Calculated properties

Calculations on Fr3PtO4 [I4/mmm] with DFT (r2SCAN) yield a splitting between the top valence band and the next same-spin band of 0.15 eV.
With r²SCAN+rVV10, we obtain for LaPd2Bi2 intermetallic [P4/nmm] an intensity reflection coefficient at 450 nm of 45 %, an intensity reflection coefficient at 550 nm of 52 %, an intensity reflection coefficient at 633 nm of 49 % and an intensity reflection coefficient at 650 nm of 49 %.